First-principles data

formula & symmetry & case & functional & remark & result \\
\hline
VZnCd2Ga3 & C2/m & - & HSEsol & - & density of states within about 0.4 eV of the Fermi energy 0.270 states/eV per atom; Hill-averaged shear modulus G$_H$ 52.72 GPa; aggregate Young's modulus Y (VRH) 134.2 GPa; ν$_{VRH}$ 0.273; longitudinal wave speed c$_L$ in a polycrystal 4.722 km/s; polycrystalline shear wave velocity 2.639 km/s \\
orthorhombic PdAg$_2$ & No. 62 & - & BEEF-vdW & - & density of states within about 0.4 eV of the Fermi energy 0.338 states/eV per atom \\
MoPt2-type WPt$_2$ & - & Si$_{W}$ center, on 1 of 9 sublattice sites & DFT-HSE06 & - & density of states within about 0.4 eV of the Fermi energy 0.384 states/eV per atom \\
tetragonal Sr$_2$RhNi$_3$Sb$_4$ & No. 115 & - & DFT-PBEsol & - & density of states within about 0.4 eV of the Fermi energy 0.622 states/eV per atom \\
hexagonal Y$_2$Ir$_3$Ga & No. 194 & v$_{Ir}^{×}$ center, supercell of 36 atoms & r2SCAN+D3(BJ)-ATM+SOC & - & density of states within about 0.4 eV of the Fermi energy 0.601 states/eV per atom \\
CsScUSe5 & Cmcm & neutral Se vacancy (5-fold site), 32-atom cell & DFT-r2SCAN & - & density of states within about 0.4 eV of the Fermi energy 0.262 states/eV per atom; spin polarisation near the Fermi level 99.38 %; total magnetization of the cell 7.999 μ_B; maximum atom-resolved spin moment 2.094 μ_B \\
orthorhombic CaLaIr & No. 62 & v$_{Ir}^{×}$ center, supercell of 24 atoms & HSEsol & - & density of states within about 0.4 eV of the Fermi energy 0.539 states/eV per atom \\
cubic Au$_{12}$Ge & No. 204 & - & MS-B86bl & doubtful & density of states within about 0.4 eV of the Fermi energy 0.364 states/eV per atom \\
Ag4Cu2Al7In & Cm & middle pair & SOGGA11 & - & density of states within about 0.4 eV of the Fermi energy 0.348 states/eV per atom \\
monoclinic Y$_8$Bi$_2$Te$_3$S$_3$ & No. 12 & - & optB88-vdW & - & density of states within about 0.4 eV of the Fermi energy 0.432 states/eV per atom \\
hexagonal Ca$_3$Mg$_4$ & No. 176 & - & DFT-HSE06 & - & density of states within about 0.4 eV of the Fermi energy 0.624 states/eV per atom \\
tetragonal Au$_2$AgAlTe$_4$ & No. 121 & - & DFT-PBEsol & - & density of states within about 0.4 eV of the Fermi energy 0.512 states/eV per atom \\
hexagonal AgCu$_6$In & No. 187 & Fe$_{Cu}$ center (site 1 of 2), on 1 of 18 sublattice sites & DFT-PBEsol & - & density of states within about 0.4 eV of the Fermi energy 0.373 states/eV per atom; spin polarisation near the Fermi level -27.86 %; total magnetization of the cell 2.909 μ_B; maximum atom-resolved spin moment 2.691 μ_B \\
cubic BaCuSi & No. 198 & - & SCAN+rVV10 & - & density of states within about 0.4 eV of the Fermi energy 0.534 states/eV per atom \\
orthorhombic IrBi3O7 & Cmcm & P on the Bi site (4-fold site), 1 in 12 & DFT-HSE06 & doubtful: the cell's symmetry or starting geometry may have kept it from a lower structure & density of states within about 0.4 eV of the Fermi energy 0.237 states/eV per atom \\
TaMoN & P4/nmm & Hf substituting for Mo, 1 in 8 & DFT (LDA) & - & density of states within about 0.4 eV of the Fermi energy 0.341 states/eV per atom \\
T′-La$_2$CuO$_4$ & - & Si$_{O}$ center (6-fold site), on 1 of 20 sublattice sites & DFT-PBEsol & doubtful: the cell's symmetry or starting geometry may have kept it from a lower structure & density of states within about 0.4 eV of the Fermi energy 0.164 states/eV per atom \\
tetragonal MgHf$_{12}$In$_3$ & No. 123 & In$_{Hf}^{×}$ center (site 4 of 5), supercell of 32 atoms & v2-sregTM & - & density of states within about 0.4 eV of the Fermi energy 0.865 states/eV per atom \\
Ba2ZnGa3Al4 & P-4m2 & - & DFT-HSE06 & - & density of states within about 0.4 eV of the Fermi energy 0.244 states/eV per atom \\
Ta5Si3 & Fmmm & Au substituting for Ta (site 1 of 3), 1 in 20 & r2SCAN+SOC & - & density of states within about 0.4 eV of the Fermi energy 0.366 states/eV per atom \\
rhombohedral ScHCl & No. 166 & Lu$_{Sc}$ center, on 1 of 8 sublattice sites & r2SCAN+D3(BJ) & - & density of states within about 0.4 eV of the Fermi energy 0.240 states/eV per atom \\
Cd2SnSiAs4 & I-42m & - & BEEF-vdW & - & density of states within about 0.4 eV of the Fermi energy 0.156 states/eV per atom \\
cubic Sr$_2$TiRuO$_6$ & No. 225 & substitutional vanadium on the Ru site, on 1 of 4 sublattice sites & DFT-HSE06 & - & density of states within about 0.4 eV of the Fermi energy 0.053 states/eV per atom; spin polarisation near the Fermi level -91.71 %; total magnetization of the cell 5 μ_B; maximum atom-resolved spin moment 1.108 μ_B \\
orthorhombic Y$_5$Ga$_2$Sn & No. 69 & v$_{Y}^{×}$ center (14-fold site), supercell of 32 atoms & r2SCAN+D3(BJ)+SOC & - & density of states within about 0.4 eV of the Fermi energy 0.797 states/eV per atom \\
tetragonal TiPd$_3$ & No. 139 & Cu$_{Pd}$ center (site 2 of 2), on 1 of 24 sublattice sites & HSE12 & - & density of states within about 0.4 eV of the Fermi energy 0.279 states/eV per atom \\
NbPtB & Cmcm & Ga substituting for B, 1 in 10 & r2SCAN+D3(BJ) & - & density of states within about 0.4 eV of the Fermi energy 0.389 states/eV per atom \\
Ti4Co7Ge6 & Im-3m & Au substituting for Co (4-fold site), 1 in 14 & r2SCAN+SOC & - & density of states within about 0.4 eV of the Fermi energy 0.825 states/eV per atom \\
orthorhombic Zr$_3$AlN & No. 63 & - & DFT-HSE06 & - & density of states within about 0.4 eV of the Fermi energy 0.416 states/eV per atom \\
tetragonal La$_2$Y$_2$Sn$_2$O & No. 139 & - & DFT-r2SCAN & - & density of states within about 0.4 eV of the Fermi energy 0.778 states/eV per atom \\
rhombohedral Zn$_3$Ga$_3$Al & No. 148 & v$_{Al}^{×}$ center, supercell of 28 atoms & DFT-PBEsol & - & density of states within about 0.4 eV of the Fermi energy 0.314 states/eV per atom \\
hexagonal ScSe & No. 194 & I$_{Se}$ center (site 1 of 2), on 1 of 16 sublattice sites & r2SCAN+SOC & - & density of states within about 0.4 eV of the Fermi energy 0.551 states/eV per atom \\
triclinic W$_3$AgRh$_8$ & No. 1 & dopants on mutually distant sites & vdW-DF3-opt1 & doubtful: the average over energy may be far from the value at the Fermi level itself, and can even change the other way & density of states within about 0.4 eV of the Fermi energy 0.714 states/eV per atom \\